Computed values

HSE06 hybrid DFT gives O on N's site next to interstitial H in β-Si3N4 in P63/m a metastable trap level E_t − E_v (+1/+2) of 4.07 eV, a metastable trap depth E_c − E_t (+1/+2) of 1.70 eV, a metastable trap level E_t − E_v (−2/−1) of 4.73 eV, a metastable trap depth E_c − E_t (−2/−1) of 1.04 eV, a metastable trap level E_t − E_v (−3/−2) of 5.59 eV and a metastable trap depth E_c − E_t (−3/−2) of 0.19 eV.

HSE06 hybrid DFT gives a complex of Al substituting for Hf and Si substituting for Hf (Al_Hf–Si_Hf) in HfO4Zr in No. 7 (ordered alloy) (remark: some electrons of Al_Hf–Si_Hf(-3) may be the host's own) a metastable trap level E_t − E_v (−3/−2) of 4.75 eV and a metastable trap depth E_c − E_t (−3/−2) of 0.83 eV.

HSE06 hybrid DFT predicts that a complex of Sr substituting for Hf and Sr substituting for Hf (Sr_Hf–Sr_Hf) in ferroelectric orthorhombic HfO2 has a metastable trap level E_t − E_v (0/+1) of 0.62 eV, a metastable trap depth E_c − E_t (0/+1) of 5.46 eV, a metastable trap level E_t − E_v (−3/−2) of 1.95 eV, a metastable trap depth E_c − E_t (−3/−2) of 4.14 eV, a metastable trap level E_t − E_v (−4/−3) of 1.58 eV and a metastable trap depth E_c − E_t (−4/−3) of 4.50 eV.

PBE0 gives a complex of N substituting for O and a missing O atom (N_O–V_O) in MgO a metastable trap level E_t − E_v (+2/+3) of 0.49 eV.